K/Ta co-substituted Sr₄Ti₃O₁₀ (Ruddlesden-Popper phase, 1 K replacing Sr and 1 Ta replacing Ti in 2 f.u.), lowest-energy configuration found, zero stress, space group C2
functional: DD-PBE0 on r2SCAN+rVV10 geometries
remark: not checked against measurements
calculated band gap Eg: 3.5 eV

*CH₃CH₂I → *CH₂CH₂I + *H on C₂H₅*-precovered Ru(0001), 4.9 C₂H₅* nm⁻², 1.02 nm² of surface per periodic cell
functional: harmonic transition-state theory on r2SCAN+rVV10//rev-vdW-DF2
remark: the same calculation in rev-vdW-DF2 missed its lab check on clean surfaces' barriers; the layer has a lower arrangement that the search missed; the barrier may be too high, as the path starts above the reactants' lowest state; the search may have missed a lower arrangement of the layer; any barrier to entering the layer is left out
log10 of the reactive sticking probability at 300 °C, assuming no blocking by the layer: -4.4